Calculated properties

Within rev-vdW-DF2, lead scandium niobate in No. 25 (remark: doubtful) is found to have a hole effective mass (harmonic mean over directions) of 0.576 m₀.

ordered Cd₀.₇₅Hg₀.₂₅S in No. 156 (-2% [112̄0] uniaxial strain) was studied in GGA-PBEsol, where its hole effective mass (harmonic mean over directions) equals 0.203 m₀, its elastic strain energy equals 1.657 meV/atom and its uniaxial stress (+ tensile, − compressive) equals -0.977 GPa.

cuprous selenide in No. 224 was studied in r²SCAN (remark: doubtful), where its hole effective mass (harmonic mean over directions) equals 0.775 m₀. As measured, Cu2Se (phase not stated) has a hole mass of 0.5 m_e (300 K, approximate).

Within PBE+D3(BJ), magnesium orthosilicate in No. 164 is found to have a hole effective mass (harmonic mean over directions) of 3.362 m₀.

Within RPBE, ScBiAl₂O₆ in No. 146 is found to have a hole effective mass (harmonic mean over directions) of 1.643 m₀.

Within LDA, Sn₃PtS₈ in No. 166 is found to have a hole effective mass (harmonic mean over directions) of 1.224 m₀.

Within GGA-PBEsol, ordered AlP₀.₅Sb₀.₅ in No. 160 (at a pressure of 4 GPa) (remark: doubtful: the gap is so narrow that the bands may be inverted) is found to have a hole effective mass (harmonic mean over directions) of 0.233 m₀.

cubic potassium bromoplatinate was studied in TPSS (remark: doubtful), where its hole effective mass (harmonic mean over directions) equals 1.284 m₀.

Within GGA-PBEsol, ordered Hf₀.₅Zr₀.₅O₂ in No. 11 (ε_biax = -1.6% in the (001) plane) (remark: doubtful) is found to have a hole effective mass (harmonic mean over directions) of 1.462 m₀.

ordered Ge₀.₅Si₀.₅O₂ in No. 65 (ε = +3% along [100], all other strain components zero) was studied in GLLB-SC, where its hole effective mass (harmonic mean over directions) equals 1.538 m₀.

Within GGA-PBEsol, In₃Ga₄AlP₈ in No. 6 is found to have a hole effective mass (harmonic mean over directions) of 0.176 m₀.

Within r2SCAN+D3(BJ), CaFCl in No. 129 (biaxially strained by +1.5% in the (001) plane, cell otherwise fixed) (remark: doubtful) is found to have a hole effective mass (harmonic mean over directions) of 1.893 m₀.